## Ca8La8Mn7Fe8ZrO48 (space group P1)
HSE results
remark: the magnetic order is undecided
net moment: 0.76 μB/atom